r2SCAN run on tungsten digermanide (I4/mmm, #139), isolated P solute atom finished: enthalpy of solution of P = -0.18 eV, solution energy of P at the solubility limit = 0.67 eV, ΔV_rel(P) = -2.1 Å^3, heat of solution at saturation minus that from the element = 0.85 eV
r2SCAN run on tin germanide (SnGe2) (Pmma, #51), isolated P solute atom finished: enthalpy of solution of P = 0.14 eV, solution energy of P at the solubility limit = 0.25 eV, ΔV_rel(P) = -11.5 Å^3, heat of solution at saturation minus that from the element = 0.11 eV
r2SCAN run on Pt3AlSi5 (Imm2), dilute P solute finished: enthalpy of solution of P = 0.62 eV, solution energy of P at the solubility limit = 1.27 eV, ΔV_rel(P) = 1.3 Å^3, heat of solution at saturation minus that from the element = 0.64 eV
r2SCAN run on platinum gallium silicide (Pt5Ga2Si8) (I4/m, #87), isolated P solute atom finished: enthalpy of solution of P = 0.67 eV, solution energy of P at the solubility limit = 1.34 eV, ΔV_rel(P) = 1.2 Å^3, heat of solution at saturation minus that from the element = 0.67 eV
r2SCAN run on platinum silicide (PtSi2) (Fm-3m, #225), isolated P solute atom finished: enthalpy of solution of P = 0.70 eV, solution energy of P at the solubility limit = 1.39 eV, ΔV_rel(P) = 1.7 Å^3, heat of solution at saturation minus that from the element = 0.68 eV